First-principles data

copper (100) surface with a quarter of its top-layer atoms replaced by chromium / DFT (PBEsol) (remark: the added element's arrangement is assumed) / Cr d-band center relative to EF, topmost layer 0.44 eV / Cu d-band center relative to EF, topmost layer -2.53 eV